Q: What does SevenNet-0 (machine-learned potential) give for rhombohedral IrAlF6 (R-3, No. 148)?
A: The elastic constant C44 is 56.96 GPa, the ν_VRH is 0.130, the polycrystalline longitudinal elastic wave velocity vl is 3.541 km/s, the transverse sound velocity vt of the polycrystalline aggregate is 2.310 km/s and the elastic Debye temperature θD is 326.3 K.